- OH-terminated amorphous InGaZnO4 (6.9 OH nm⁻²), surface Zn atom (bonded to 3 O, and to F of the adsorbate; 1.4 Å below the adsorbate-free surface's top heavy atom) beside reacted NF3 (split into FNO (with O from the slab, with no bond to the surface), F (on Ga and Zn) and F (on Ga)), surface coverage 0.86 nm⁻²: HSE06 ΔSCF on r2SCAN+rVV10 geometries (remark: its lab check passed, but had no case like this; one small patch, and a learned potential made the glass; the surface is metastable, as it has a lower form; other products may be lower) Zn 2p3/2 BE shift from the substrate signal 0.81 eV
- hydroxylated wurtzite ZnO(0001) surface with 5.6 OH per nm² in bridge sites, Zn atom (in C2H5Zn; bonded to C, and to 2 O of the surface) of the adsorbed product of the step O-H* + ZnEt2 → O-ZnEt* + C2H6, surface coverage 0.92 nm⁻²: r2SCAN ΔSCF on r2SCAN+rVV10 geometries (remark: not checked against measurements; the slab has an unscreened polarization field; the product may have lower forms) core-level Zn 2p3/2 binding-energy shift (relative to Zn bonded to 2 C in gaseous ZnEt2) -3.62 eV, initial-state part of the Zn 2p3/2 shift (relative to Zn bonded to 2 C in gaseous ZnEt2) -2.39 eV, final-state (screening) part of the Zn 2p3/2 shift (relative to Zn bonded to 2 C in gaseous ZnEt2) -1.23 eV